DFT results

We ran LAK on r²SCAN geometries on an In atom (neighbours O at 2.07, 2.09, 2.12 and 2.26 Å; nearest metal Ga at 2.81 Å; 2.02 Å from the defect) at an O vacancy holding one H (charge 0; as H on metal; the missing O was bonded to 2 In, 1 Ga and 1 Zn; nearest metals Zn at 1.9 Å, Ga at 1.9 Å, In at 2.0 Å, In at 2.4 Å and Zn at 3.2 Å) in non-crystalline InGaZnO₄ formed by cooling at 3 kelvin per picosecond (remark: a learned potential made the glass; it may ionize in a larger cell; this form is never the stable one in HSE06) and found that its net s spin on the atom (in its PAW sphere) is 0.049 electrons, its net p spin on the atom (in its PAW sphere) is 0.058 electrons and its net d spin on the atom (in its PAW sphere) is 0.013 electrons.
We ran LAK on r²SCAN geometries on a Ga atom (neighbours O at 1.86, 1.86 and 1.92 Å; nearest metal Ga at 2.76 Å; 2.95 Å from the defect) with the most spin in its sphere at an O vacancy holding one H (charge 0; as H on metal; the missing O was bonded to 3 Ga; nearest metals Ga at 1.9 Å, Ga at 2.0 Å, Ga at 3.0 Å, Ga at 3.0 Å and Ga at 3.0 Å) in amorphous Ga₂O₃ (a-Ga₂O₃) (remark: a learned potential made the glass; this form is never the stable one in HSE06) and found that its net s spin on the atom (in its PAW sphere) is 0.179 electrons, its net p spin on the atom (in its PAW sphere) is 0.118 electrons and its net d spin on the atom (in its PAW sphere) is 0.004 electrons.
When an H atom (neighbours Zn at 1.78 Å (which has 4 O), In at 2.18 Å (4 O); nearest O at 2.37 and 2.42 Å) with the most spin in its sphere at an O vacancy holding two H (charge +1; as two H on metals; the missing O was bonded to 3 In and 1 Zn; nearest metals In at 2.0 Å, Zn at 2.1 Å, In at 2.3 Å, In at 2.5 Å and Zn at 3.6 Å) in amorphous InGaZnO_x (In/Ga/Zn molar ratio 2/1/2) is calculated with r²SCAN (remark: a learned potential made the glass; the structure isn't a minimum in HSE06; this form is never the stable one in HSE06), the net s spin on the atom (in its PAW sphere) is 0.196 electrons.
We ran r²SCAN on a Ga atom (neighbours O at 1.85, 1.86 and 1.91 Å; nearest metal Zn at 3.07 Å; 1.67 Å from the defect) with the most spin in its sphere at an O vacancy (charge +1; the missing O was bonded to 1 Ga and 2 Zn; nearest metals Ga at 1.7 Å, Zn at 2.0 Å, Zn at 2.1 Å, Zn at 3.0 Å and Ga at 3.5 Å) in amorphous In-Ga-Zn oxide (In:Ga:Zn = 2:1:3) (remark: a learned potential made the glass; this form is never the stable one in HSE06) and found that its net s spin on the atom (in its PAW sphere) is 0.103 electrons, its net p spin on the atom (in its PAW sphere) is 0.107 electrons and its net d spin on the atom (in its PAW sphere) is 0.004 electrons.
We ran LAK on r²SCAN geometries on an In atom (neighbours O at 2.06, 2.09, 2.11 and 2.32 Å; nearest metal Ga at 3.13 Å; 1.92 Å from the defect) with the most spin in its sphere at an O vacancy (charge +1; the missing O was bonded to 4 In; nearest metals In at 1.9 Å, In at 2.3 Å, In at 2.5 Å, In at 2.7 Å and In at 3.6 Å) in amorphous In-Ga-Zn oxide (In:Ga:Zn = 2:1:1) (remark: a learned potential made the glass; this form is never the stable one in HSE06) and found that its net s spin on the atom (in its PAW sphere) is 0.083 electrons, its net p spin on the atom (in its PAW sphere) is 0.082 electrons and its net d spin on the atom (in its PAW sphere) is 0.003 electrons.
We ran r²SCAN on an O atom (neighbours Zn at 1.91 Å (which has 3 O), Zn at 1.99 Å (4 O), Zn at 2.14 Å (4 O), In at 2.32 Å (6 O); 2.78 Å from the defect) at an O vacancy (charge +1; the missing O was bonded to 1 In and 2 Zn; nearest metals Zn at 1.9 Å, Zn at 1.9 Å, In at 2.3 Å, Zn at 2.8 Å and Zn at 3.1 Å) in amorphous InGaZnO_x (In/Ga/Zn molar ratio 5/1/6) (remark: a learned potential made the glass; it may ionize in a larger cell; this form is never the stable one in HSE06) and found that its net s spin on the atom (in its PAW sphere) is 0.005 electrons and its net p spin on the atom (in its PAW sphere) is 0.045 electrons.
When an O atom (neighbours Ga at 1.84 Å (which has 4 O), Ga at 1.89 Å (3 O), Ga at 2.06 Å (5 O); 2.91 Å from the defect) at an O vacancy (charge +1; the missing O was bonded to 2 Ga and 1 Zn; nearest metals Zn at 1.6 Å, Ga at 1.7 Å, Ga at 2.7 Å, Ga at 3.2 Å and Ga at 3.5 Å) in non-crystalline Ga-Zn oxide of metal composition Ga:Zn = 2:1 is calculated with HSE06 on r²SCAN geometries (remark: a learned potential made the glass; this form is never the stable one in HSE06), the net s spin on the atom (in its PAW sphere) is 0.004 electrons and the net p spin on the atom (in its PAW sphere) is 0.089 electrons.
We ran r²SCAN on an O atom (neighbours Zn at 1.95 Å (which has 4 O), Zn at 2.02 Å (3 O), Zn at 2.05 Å (4 O), Zn at 2.08 Å (4 O); 3.32 Å from the defect) at an O vacancy (charge +1; the missing O was bonded to 4 Zn; nearest metals Zn at 1.8 Å, Zn at 2.0 Å, Zn at 2.2 Å, Zn at 2.7 Å and Zn at 3.6 Å) in amorphous Ga-Zn oxide (Ga:Zn = 1:5) (remark: a learned potential made the glass; this form is never the stable one in HSE06) and found that its net s spin on the atom (in its PAW sphere) is 0.003 electrons and its net p spin on the atom (in its PAW sphere) is 0.032 electrons.